ωB97M-V//ωB97X-D3(BJ) run on the gas-phase ion-pair formation e⁻ + SeCl(SMe) → SeCl⁻ + SMe⁺ (rearranged) + e⁻ (remark: not checked against measurements) finished: thermodynamic threshold energy at 0 K = 7.85 eV
PBE0-D3(BJ)//ωB97X-D3(BJ) run on gas-phase dissociative electron attachment e⁻ + In(NH2)(NHtBu)2 → In(NH2)(NHtBu)⁻ + NHtBu (remark: not checked against measurements) finished: thermodynamic threshold energy at 0 K = 0.86 eV
CCSD(T)//ωB97X-D3(BJ) run on gas-phase dissociative ionization e⁻ + Rh(dmae) → Rh + dmae⁺ (rearranged) + 2 e⁻, dmae: 2-dimethylaminoethoxo (remark: not checked against measurements; a ground state's spin is unsure; an atom's spin-orbit lowering may be too small) finished: thermodynamic threshold energy at 0 K = 8.08 eV
ωB97M-V//ωB97X-D3(BJ) run on gas-phase ion-pair formation e⁻ + W(CO)4(NMe3) → W(CO)4⁻ + NMe3⁺ + e⁻ (remark: not checked against measurements) finished: thermodynamic threshold energy at 0 K = 7.60 eV
B2GP-PLYP-D3(BJ)//ωB97X-D3(BJ) run on the gas-phase dissociative electron attachment e⁻ + Hf(SiCl3)(NMe2)3 → Hf(SiCl3)(NMe2)2⁻ + NMe2 (remark: not checked against measurements; a ground state's spin is unsure) finished: thermodynamic threshold energy at 0 K = 3.65 eV
CCSD(T)//ωB97X-D3(BJ) run on gas-phase dissociative electron attachment e⁻ + AlMe2(OCH2CF3) → AlMe(OCH2CF3) + CH3⁻ (remark: not checked against measurements) finished: thermodynamic threshold energy at 0 K = 3.51 eV
ωB97M-V//ωB97X-D3(BJ) run on gas-phase ion-pair formation e⁻ + SiH(NMe2) → SiH⁻ + NMe2⁺ (rearranged) + e⁻ (remark: not checked against measurements) finished: thermodynamic threshold energy at 0 K = 8.73 eV
B2GP-PLYP-D3(BJ)//ωB97X-D3(BJ) run on the gas-phase ion-pair formation e⁻ + V(NtBu)H3 → VH3⁻ + NtBu⁺ (rearranged) + e⁻ (remark: not checked against measurements; the double hybrid and the other functionals disagree) finished: thermodynamic threshold energy at 0 K = 9.78 eV
ωB97M-V//ωB97X-D3(BJ) run on the gas-phase ion-pair formation e⁻ + Se(OH)(OtBu) → Se(OtBu)⁺ + OH⁻ + e⁻ (remark: not checked against measurements) finished: thermodynamic threshold energy at 0 K = 9.35 eV
CCSD(T)//ωB97X-D3(BJ) run on the gas-phase ion-pair formation e⁻ + BMe2(StBu) → BMe(StBu)⁺ + CH3⁻ + e⁻ (remark: not checked against measurements) finished: thermodynamic threshold energy at 0 K = 10.15 eV
CCSD(T)//ωB97X-D3(BJ) run on gas-phase dissociative ionization e⁻ + ZrF3(NMe2) → ZrF2(NMe2)⁺ + F + 2 e⁻ (remark: not checked against measurements) finished: thermodynamic threshold energy at 0 K = 13.37 eV
PBE0-D3(BJ)//ωB97X-D3(BJ) run on gas-phase dissociative ionization e⁻ + LaEt2(OH) → LaEt2⁺ + OH + 2 e⁻ (remark: not checked against measurements) finished: thermodynamic threshold energy at 0 K = 9.81 eV
ωB97M-V//ωB97X-D3(BJ) run on gas-phase dissociative ionization e⁻ + AsMe2(tBu) → AsMe2 + tBu⁺ + 2 e⁻ (remark: not checked against measurements) finished: thermodynamic threshold energy at 0 K = 9.05 eV
CCSD(T)//ωB97X-D3(BJ) run on reaction Cr(CO)4(g) + e⁻ → Cr(CO)3⁻(g) + CO(g) (remark: not checked against measurements; some of this molecule's thresholds have a large triples correction; a ground state's spin is unsure) finished: thermodynamic threshold energy at 0 K = 0.63 eV
CCSD(T)//ωB97X-D3(BJ) run on gas-phase dissociative electron attachment e⁻ + FeCp(NH2) → Fe(NH2) + Cp⁻ (remark: not checked against measurements; a ground state's spin is unsure) finished: thermodynamic threshold energy at 0 K = 2.11 eV
CCSD(T)//ωB97X-D3(BJ) run on gas-phase dissociative ionization e⁻ + Sn(NHMe)(NEtMe) → Sn(NHMe) + NEtMe⁺ (rearranged) + 2 e⁻ (remark: not checked against measurements) finished: thermodynamic threshold energy at 0 K = 7.95 eV
B2GP-PLYP-D3(BJ)//ωB97X-D3(BJ) run on the gas-phase ion-pair formation e⁻ + ZnCl(NMe2) → ZnCl⁻ + NMe2⁺ (rearranged) + e⁻ (remark: not checked against measurements) finished: thermodynamic threshold energy at 0 K = 6.48 eV
r2SCAN-D4//ωB97X-D3(BJ) run on gas-phase dissociative electron attachment e⁻ + P(NH2)(OtBu)2 → P(OtBu)2 + NH2⁻ (remark: not checked against measurements) finished: thermodynamic threshold energy at 0 K = 2.81 eV
r2SCAN-D4//ωB97X-D3(BJ) run on gas-phase ion-pair formation e⁻ + ZrCl2(NMe2)2 → ZrCl2(NMe2)⁻ + NMe2⁺ (rearranged) + e⁻ (remark: not checked against measurements) finished: thermodynamic threshold energy at 0 K = 8.97 eV
r2SCAN-D4//ωB97X-D3(BJ) run on gas-phase dissociative ionization e⁻ + ScH(NEtMe)2 → ScH(NEtMe)⁺ + NEtMe + 2 e⁻ (remark: not checked against measurements) finished: thermodynamic threshold energy at 0 K = 9.12 eV
PBE0-D3(BJ)//ωB97X-D3(BJ) run on the gas-phase dissociative ionization e⁻ + TiCl3(dmp) → TiCl3 + dmp⁺ (rearranged) + 2 e⁻, dmp: 3-dimethylaminopropyl (remark: not checked against measurements) finished: thermodynamic threshold energy at 0 K = 7.71 eV
CCSD(T)//ωB97X-D3(BJ) run on gas-phase dissociative ionization e⁻ + La(SiMe3)Cl2 → La(SiMe3)Cl⁺ (rearranged) + Cl + 2 e⁻ (remark: not checked against measurements) finished: thermodynamic threshold energy at 0 K = 10.61 eV
CCSD(T)//ωB97X-D3(BJ) run on gas-phase dissociative electron attachment e⁻ + Zr(OMe)4 → Zr(OMe)3 + OCH3⁻ (remark: not checked against measurements) finished: thermodynamic threshold energy at 0 K = 3.39 eV
B2GP-PLYP-D3(BJ)//ωB97X-D3(BJ) run on gas-phase dissociative ionization e⁻ + PtCpMe3 → PtMe3⁺ + Cp + 2 e⁻ (remark: not checked against measurements) finished: thermodynamic threshold energy at 0 K = 9.89 eV
r2SCAN-D4//ωB97X-D3(BJ) run on gas-phase ion-pair formation e⁻ + SeMe(OtBu) → Se(OtBu)⁻ + CH3⁺ + e⁻ (remark: not checked against measurements) finished: thermodynamic threshold energy at 0 K = 10.75 eV
PBE0-D3(BJ)//ωB97X-D3(BJ) run on the gas-phase ion-pair formation e⁻ + W(PF3)4 → W(PF3)3⁺ + PF3⁻ + e⁻ (remark: not checked against measurements) finished: thermodynamic threshold energy at 0 K = 10.24 eV
ωB97M-V//ωB97X-D3(BJ) run on gas-phase electron-impact dissociative ionization of NbCl5·py to NbCl4·py⁺ + a neutral Cl atom, with 2 electrons outgoing, py: pyridine (remark: not checked against measurements) finished: thermodynamic threshold energy at 0 K = 10.03 eV
ωB97M-V//ωB97X-D3(BJ) run on the gas-phase ion-pair formation e⁻ + Zr(SiH3)(NMe2)3 → Zr(SiH3)(NMe2)2⁻ + NMe2⁺ (rearranged) + e⁻ (remark: not checked against measurements) finished: thermodynamic threshold energy at 0 K = 9.23 eV
B2GP-PLYP-D3(BJ)//ωB97X-D3(BJ) run on gas-phase ion-pair formation e⁻ + Cr(CO)4(SMe2) → Cr(CO)4⁻ + Me2S⁺ + e⁻ (remark: not checked against measurements; spin-contaminated) finished: thermodynamic threshold energy at 0 K = 8.62 eV
B2GP-PLYP-D3(BJ)//ωB97X-D3(BJ) run on the gas-phase ion-pair formation e⁻ + CrCpF → CrCp⁺ + F⁻ + e⁻ (remark: not checked against measurements) finished: thermodynamic threshold energy at 0 K = 8.56 eV
B2GP-PLYP-D3(BJ)//ωB97X-D3(BJ) run on gas-phase dissociative ionization e⁻ + TiCl3(dmae) → TiCl3 + dmae⁺ (rearranged) + 2 e⁻, dmae: 2-dimethylaminoethoxo (remark: not checked against measurements) finished: thermodynamic threshold energy at 0 K = 9.35 eV
CCSD(T)//ωB97X-D3(BJ) run on gas-phase ion-pair formation e⁻ + Se(SMe)2 → Se(SMe)⁻ + SMe⁺ (rearranged) + e⁻ (remark: not checked against measurements) finished: thermodynamic threshold energy at 0 K = 8.12 eV